Simulation summary

AlH2Cl adsorbed on Al-terminated D023-ZrAl3(110); rev-vdW-DF2; vibrational zero-point energy change accompanying adsorption 0.06 eV; Bader net charge Q$_{ads}$ -1.19 e; ΔWF on adsorption, 1.47 nm² per adsorbate 0.41 eV; highest harmonic vibrational frequency of the adsorbate 1313 cm^-1
SiBr$_3$CH$_3$ adsorbed on the Si-terminated HfSi(210) surface (b < c < a); rev-vdW-DF2; vibrational zero-point energy change accompanying adsorption 0.01 eV; Bader net charge Q$_{ads}$ -0.12 e; ΔWF on adsorption, 1.07 nm² per adsorbate -0.54 eV; highest harmonic vibrational frequency of the adsorbate 3034 cm^-1